When InScN2 (P-4m2, no. 115) (+0.75% uniaxial strain parallel to [001]) is calculated with HSE06, the computed smallest valence-to-conduction band gap at the same k-point is 2.901 eV.
When MoTi5N6 (P-3m1, no. 164) is calculated with SevenNet-l3i5 (machine-learned potential), the mean atomic volume is 9.7 Å³ per atom.
When Ca3PBrI2 (Pm, no. 6) is calculated with GGA-PBEsol (remark: doubtful: it relaxed to a cell whose proportions differ from the given one's by over 8%), the mean atomic volume is 37.5 Å³ per atom.
When GePbCSn (P-4m2, no. 115) is calculated with MACE-MPA-0 (machine-learned potential), the lowest optical-branch frequency at the BZ center (negative for an imaginary mode) is 36.75 cm^-1.
We ran SCAN+rVV10 on CaSrS4 (P2/c, no. 13) and found that its directionally averaged hole effective mass (harmonic mean) is 0.632 m_e.
When NiPTe (P3m1, no. 156) is calculated with rVV10 (remark: without LO-TO splitting), the highest-frequency Γ mode without LO–TO splitting is 260 cm^-1.
We ran GGA-PBEsol on GaTi5 (Cmmm, no. 65) (ε = +3% along [001], all other strain components zero) and found that its lowest optical-branch frequency at the BZ center (negative for an imaginary mode) is 152.3 cm^-1.
When VTiHfSi6 (Cm, no. 8) is calculated with GGA-PBEsol, the elastic Debye temperature θ_D is 582.2 K.